We ran r2SCAN+rVV10 on ZnPb₂TeO₆ (Fm3̄m) and found that its highest hole effective mass in any crystal direction is 1.27 m0, its energy separation to the next band at the valence band maximum is 0.03 eV, its minimum CB to CB+1 separation ΔE_min around the CBM is 4.99 eV and its minimum splitting between the top two valence bands near the VBM is 0.00 eV. We ran r2SCAN+rVV10 on InLuF₆ (R3̄) and found that its highest hole effective mass in any crystal direction is 20.49 m0, its energy separation to the next band at the valence band maximum is 0.00 eV, its minimum CB to CB+1 separation ΔE_min around the CBM is 3.66 eV and its minimum splitting between the top two valence bands near the VBM is 0.00 eV. We ran r2SCAN+rVV10 on CuPbBS₃ (P2₁3) and found that its highest hole effective mass in any crystal direction is 2.49 m0, its energy separation to the next band at the valence band maximum is 0.22 eV, its minimum CB to CB+1 separation ΔE_min around the CBM is 0.33 eV, its minimum splitting between the top two valence bands near the VBM is 0.00 eV, its splitting between the spin-up and spin-down conduction band minima is 0.00 eV and its absolute VBM offset between spin channels is 0.00 eV. We ran r2SCAN+rVV10 on Be3Ga7AlI16 (P1) and found that its highest hole effective mass in any crystal direction is 17.19 m0, its minimum CB to CB+1 separation ΔE_min around the CBM is 0.06 eV and its minimum splitting between the top two valence bands near the VBM is 0.13 eV. We ran r2SCAN+rVV10 on LiAsTeO₆ (P312) and found that its highest hole effective mass in any crystal direction is 9.86 m0, its energy separation to the next band at the valence band maximum is 0.55 eV, its minimum CB to CB+1 separation ΔE_min around the CBM is 2.24 eV and its minimum splitting between the top two valence bands near the VBM is 0.19 eV. We ran r2SCAN+rVV10 on CdTh(AsO4)2 (I-4m2) and found that its highest hole effective mass in any crystal direction is 4.29 m0, its energy separation to the next band at the valence band maximum is 0.16 eV, its minimum CB to CB+1 separation ΔE_min around the CBM is 2.09 eV and its minimum splitting between the top two valence bands near the VBM is 0.01 eV. We ran r2SCAN+rVV10 on InTlCl₄ (I4̄2m) and found that its highest hole effective mass in any crystal direction is 1.06 m0, its energy separation to the next band at the valence band maximum is 0.91 eV, its minimum CB to CB+1 separation ΔE_min around the CBM is 2.00 eV and its minimum splitting between the top two valence bands near the VBM is 0.82 eV. When BiCdO2Cl (P21/m) is calculated with r2SCAN+rVV10, the highest hole effective mass in any crystal direction is 5.11 m0, the energy separation to the next band at the valence band maximum is 0.53 eV, the minimum CB to CB+1 separation ΔE_min around the CBM is 0.81 eV and the minimum splitting between the top two valence bands near the VBM is 0.21 eV. We ran r2SCAN+rVV10 on disodium hexachlorostannate (Na₂SnCl₆) (R3̄) and found that its highest hole effective mass in any crystal direction is 8.73 m0, its energy separation to the next band at the valence band maximum is 0.17 eV, its minimum CB to CB+1 separation ΔE_min around the CBM is 3.38 eV and its minimum splitting between the top two valence bands near the VBM is 0.02 eV. When tetragonal bismuth(III) oxyiodide is calculated with r²SCAN, the highest hole effective mass in any crystal direction is 7.19 m0, the energy separation to the next band at the valence band maximum is 0.21 eV, the minimum CB to CB+1 separation ΔE_min around the CBM is 0.63 eV and the minimum splitting between the top two valence bands near the VBM is 0.00 eV. When PbCd2F6 (P-31m) is calculated with r2SCAN+rVV10, the highest hole effective mass in any crystal direction is 1.39 m0, the energy separation to the next band at the valence band maximum is 1.39 eV, the minimum CB to CB+1 separation ΔE_min around the CBM is 2.98 eV and the minimum splitting between the top two valence bands near the VBM is 1.27 eV. We ran r2SCAN+rVV10 on indium trichloride (InCl₃) (C2/m) and found that its highest hole effective mass in any crystal direction is 6.79 m0, its energy separation to the next band at the valence band maximum is 0.15 eV, its minimum CB to CB+1 separation ΔE_min around the CBM is 0.63 eV and its minimum splitting between the top two valence bands near the VBM is 0.01 eV. We ran r²SCAN on BiI₂O₆Cl (C2) and found that its highest hole effective mass in any crystal direction is 1.81 m0, its energy separation to the next band at the valence band maximum is 0.56 eV, its minimum CB to CB+1 separation ΔE_min around the CBM is 0.33 eV and its minimum splitting between the top two valence bands near the VBM is 0.42 eV. We ran r²SCAN on Pb₂CdB₂O₆ (P3̄) and found that its highest hole effective mass in any crystal direction is 3.61 m0, its energy separation to the next band at the valence band maximum is 0.46 eV, its minimum CB to CB+1 separation ΔE_min around the CBM is 0.69 eV, its minimum splitting between the top two valence bands near the VBM is 0.09 eV, its splitting between the spin-up and spin-down conduction band minima is 0.00 eV and its absolute VBM offset between spin channels is 0.00 eV. We ran r2SCAN+rVV10 on InYF₆ (R3̄) and found that its highest hole effective mass in any crystal direction is 13.86 m0, its energy separation to the next band at the valence band maximum is 0.09 eV, its minimum CB to CB+1 separation ΔE_min around the CBM is 2.73 eV and its minimum splitting between the top two valence bands near the VBM is 0.00 eV. We ran r2SCAN+rVV10 on BiLi₂NaCl₆ (R3̄) and found that its highest hole effective mass in any crystal direction is 7.06 m0, its energy separation to the next band at the valence band maximum is 0.54 eV, its minimum CB to CB+1 separation ΔE_min around the CBM is 0.00 eV and its minimum splitting between the top two valence bands near the VBM is 0.43 eV. We ran r2SCAN+rVV10 on bismuth(III) chloride (BiCl₃) (Cmcm) and found that its highest hole effective mass in any crystal direction is 2.59 m0, its energy separation to the next band at the valence band maximum is 0.06 eV, its minimum CB to CB+1 separation ΔE_min around the CBM is 0.92 eV and its minimum splitting between the top two valence bands near the VBM is 0.00 eV. We ran r²SCAN on calcite-type indium(III) borate and found that its highest hole effective mass in any crystal direction is 4.06 m0, its energy separation to the next band at the valence band maximum is 0.52 eV, its minimum CB to CB+1 separation ΔE_min around the CBM is 3.41 eV and its minimum splitting between the top two valence bands near the VBM is 0.19 eV. We ran r2SCAN+rVV10 on InLiGeO₄ (Pnma) and found that its highest hole effective mass in any crystal direction is 31.71 m0, its energy separation to the next band at the valence band maximum is 0.06 eV, its minimum CB to CB+1 separation ΔE_min around the CBM is 1.73 eV, its minimum splitting between the top two valence bands near the VBM is 0.00 eV, its splitting between the spin-up and spin-down conduction band minima is 0.00 eV and its absolute VBM offset between spin channels is 0.00 eV. When cadmium metaarsenate (CdAs₂O₆) (P3̄1m) is calculated with r2SCAN+rVV10, the highest hole effective mass in any crystal direction is 1.79 m0, the energy separation to the next band at the valence band maximum is 0.19 eV, the minimum CB to CB+1 separation ΔE_min around the CBM is 2.86 eV and the minimum splitting between the top two valence bands near the VBM is 0.00 eV. When SbO₅As (P2₁2₁2₁) is calculated with r2SCAN+rVV10 (remark: or more), the highest hole effective mass in any crystal direction is 50 m0. We ran r2SCAN+rVV10 on Cd₂HgF₆ (P3̄m1) (remark: or more) and found that its highest hole effective mass in any crystal direction is 50 m0. When titanium(IV) oxide (TiO₂) (I4̄2d) is calculated with r2SCAN+rVV10, the highest hole effective mass in any crystal direction is 2.46 m0, the energy separation to the next band at the valence band maximum is 0.00 eV, the minimum CB to CB+1 separation ΔE_min around the CBM is 0.04 eV and the minimum splitting between the top two valence bands near the VBM is 0.00 eV. In experiments on TiO2 (anatase, I41/amd), the hole mass is 0.8 m_e (298 K).